First-principles data

formula; symmetry; case; theory; result; experimental value
tetragonal mercury zirconium telluride HgZrTe; P4/nmm; -; r2SCAN+rVV10; magnetic moment 0.00 μB/atom; -
orthorhombic Li3CuZn2Te3Se; Cmc21; -; HSE06; magnetic moment 0.00 μB/atom; -
trigonal HfSb2O6; P3; -; r2SCAN+rVV10; "density 7.12 g/cm³; energy relative to the most stable decomposition products 178 meV atom⁻¹; cohesive energy (E_coh) 5.42 eV/atom"; -
monoclinic Y6C2I7; C2/m; -; r2SCAN+rVV10; "density 5.46 g/cm³; energy relative to the most stable decomposition products -13 meV atom⁻¹; cohesive energy (E_coh) 4.75 eV/atom; density of states at the Fermi level 0.26 per eV per atom"; -
orthorhombic magnesium tantalum nitride Mg2TaN3; Immm; -; r2SCAN; ΔEf -1.30 eV/atom; -
hexagonal lithium niobium telluride LiNbTe2; P63/mmc; -; PET-MAD; thermal pressure coefficient at 300 K from a machine-learning potential 2.24 MPa/K; -
hexagonal yttrium copper telluride YCuTe2; P63mc; temperature: 300, doping: 20; r2SCAN; "electron conductivity effective mass m*c (n = 10²⁰ cm⁻³, T = 300 K) 0.59 m_0; complexity factor Nv*K* at an electron doping level of 10²⁰ cm⁻³ and T = 300 K 5.0; peak thermoelectric power factor (PF) for electrons along the most favorable axis at 300 K with a constant relaxation time of 10 fs 32.2 μW/(cm K²); p-type conductivity mass at 300 K and a doping level of 10²⁰ cm⁻³ 0.41 m_0; Fermi surface complexity factor at 300 K for a hole concentration of 10²⁰ cm⁻³ 1.6; p-type PF_max (best axis, 300 K, τ = 10 fs) 4.3 μW/(cm K²)"; -
SrLaNi4P4; P4/nmm; -; PBEsol, at 300 K with vibrations; finite-temperature volume V at 300 K (DFT-PBEsol, vibrations included) 15.23 A^3/atom; -
monoclinic BEL (La2Be2O5); C2/c; -; r2SCAN; "density 6.07 g/cm³; energy relative to the most stable decomposition products 10 meV atom⁻¹; cohesive energy (E_coh) 6.66 eV/atom"; density = 6.061 g/cm³ (monoclinic, single crystal, X-ray density, X-ray diffraction)
cubic elemental bismuth (Bi); Fm-3m; -; r2SCAN; magnetic moment 0.00 μB/atom; -
cubic KBaSb2O6; Fm-3m; -; r2SCAN; cell volume per atom 13.9 A^3/atom; -
rhombohedral Zn4SI6; R3; -; mBJ; computed minimum direct gap minus fundamental gap with the modified Becke–Johnson potential 0.00 eV; -